Computed values

SnGe in P63mc was studied in DFT-r2SCAN, where its energy of mixing from Ge and Sn in the P63/mmc structure equals 29.93 meV/atom.